{"compound": "stannite Cu2HgGeS4", "space_group": "I-42m", "method": "HSE06 with spin-orbit coupling where it matters, averaged at 300 K, over all directions", "direction-averaged hole mass from HSE06 [mₑ]": 0.74}
{"compound": "Gd6Y6Al16Si3O48", "space_group": "R3", "method": "r²SCAN", "compression modulus [GPa]": 174}